First-principles data

HSE06 + Boltzmann transport with a constant mean free path run on LiCaSn (P-6m2, no. 187), structure optimized with r2SCAN (remark: the same calculation in r2SCAN missed its lab check) finished: apparent Hall density at T = 295 K based on the magnitude of the average R_H = 0.417 ×10²² cm⁻³, Hall mobility μ_H at 295 K per nanometer of mean free path = 4.28 cm²/(V s)
rev-vdW-DF2 on r2SCAN+rVV10 geometries run on HfO2 in the amorphous state, reaction Hf-O + H2 → Hf-H + H-O of one molecule with one Hf-O bond, one typical site: 2.17 Å bond, attacked Hf with 7 O neighbors, leaving O with 4 Hf neighbors, angles to the bond 101°, 106° and 130° (remark: the same calculation in r2SCAN+rVV10 missed its lab check on reaction energies; a learned potential made the glass; other bonds change too; the search is unsure in glasses with a metal; the attacked bond doesn't fully break) finished: E(product) − E(empty glass) − E(free molecule) = 2.11 eV